Calculated properties

r2SCAN+rVV10 predicts that the fluorinated (0001) face of wurtzite-phase ZnO carrying 5.6 bridging fluorine atoms per square nanometer, after adsorbing 5.5 molecules of HF per square nanometer (in-plane supercell area: 1.08 nm2) (remark: a rebuilt layer, which a real surface needn't reach; the polar slab has an unscreened field) has a broken back-bond count per simulation cell of 18.
r2SCAN+rVV10 gives initially unpassivated InP(110) with fluorine adsorbed to an areal density of 2.7 atoms/nm² (in-plane supercell area: 1.47 nm2) (remark: a rebuilt layer, which a real surface needn't reach) a broken back-bond count per simulation cell of 4.
r2SCAN+rVV10 gives bixbyite Y₂O₃(111) with 3.1 bridging OH nm⁻², after Cl substitution of 1.0 OH nm⁻² (in-plane supercell area: 1.94 nm2) a broken back-bond count per simulation cell of 0.0.
r2SCAN+rVV10 predicts that AlN(0001) (initially 0.75 ML NH₂ + 0.25 ML NH₃ filling the Al top sites) with 3.0 F atoms per nm² in place of NH₂ (in-plane supercell area: 1.00 nm2) (remark: the polar slab has an unscreened field) has a broken back-bond count per simulation cell of 0.0.
r2SCAN+rVV10 predicts that a rearranged form of bare C54-TiSi2(001), after adsorbing 15.3 Cl per nm² (in-plane supercell area: 1.57 nm2) (remark: a rebuilt layer, which a real surface needn't reach) has a broken back-bond count per simulation cell of 40.
r2SCAN+rVV10 gives the clean p(2×2)-reconstructed Ge(100) surface with asymmetric (buckled) dimers after uptake of 6.3 F atoms/nm² (in-plane supercell area: 1.28 nm2) a broken back-bond count per simulation cell of 0.0.
r2SCAN+rVV10 predicts that initially unpassivated NiAl(110) with chlorine adsorbed to an areal density of 1.1 atoms/nm² (in-plane supercell area: 0.92 nm2) has a broken back-bond count per simulation cell of 0.0.
r2SCAN+rVV10 predicts that W(110) slab, initially bare, with F surface coverage of 10.6 atoms per square nanometre (in-plane supercell area: 0.85 nm2) has a broken back-bond count per simulation cell of 0.0.
r2SCAN+rVV10 predicts that Cu(110) slab, initially bare, with H surface coverage of 16.7 atoms per square nanometre (in-plane supercell area: 0.72 nm2) (remark: a rebuilt layer, which a real surface needn't reach) has a broken back-bond count per simulation cell of 10.
r2SCAN+rVV10 gives a rearranged model of NH₂- and NH-bearing amorphous Si₃N₄ with HF adsorbed at an areal density of 0.9 nm⁻² (in-plane supercell area: 1.16 nm2) (remark: a rebuilt layer, which a real surface needn't reach; one patch of a glass that a learned potential made) a broken back-bond count per simulation cell of 2.
r2SCAN+rVV10 predicts that 4H-SiC(0001), with one H on each top Si atom, after adsorbing 12.2 O per nm² (0.98 nm² cell) (remark: a rebuilt layer, which a real surface needn't reach; on the hexagonally stacked one of this polytype's two terraces) has a broken back-bond count per simulation cell of 48.
r2SCAN+rVV10 gives the 2×1-reconstructed Si₀.₅Ge₀.₅(100) surface, one H per dimer atom, after 3.3 H per square nanometre are replaced by F (in-plane supercell area: 1.23 nm2) (remark: one random arrangement of the alloy) a broken back-bond count per simulation cell of 0.0.
r2SCAN+rVV10 predicts that the HBr/α-Al₂O₃(0001) adsorption system (5.1 molecules nm⁻², initially clean surface) (in-plane supercell area: 1.37 nm2) has a broken back-bond count per simulation cell of 0.0.
r2SCAN+rVV10 gives Si(111):H (one H atop each top-layer Si atom) at an added H coverage of 3.5 per nm² (in-plane supercell area: 1.15 nm2) (remark: a rebuilt layer, which a real surface needn't reach) a broken back-bond count per simulation cell of 2.
r2SCAN+rVV10 predicts that Cl-substituted monolayer MoS₂ with 8.6 S atoms per nm² replaced (in-plane supercell area: 1.40 nm2) (remark: a rebuilt layer, which a real surface needn't reach) has a broken back-bond count per simulation cell of 4.
r2SCAN+rVV10 gives Mo(110) slab, initially bare, with S surface coverage of 14.3 atoms per square nanometre (in-plane supercell area: 0.84 nm2) (remark: a rebuilt layer, which a real surface needn't reach) a broken back-bond count per simulation cell of 9.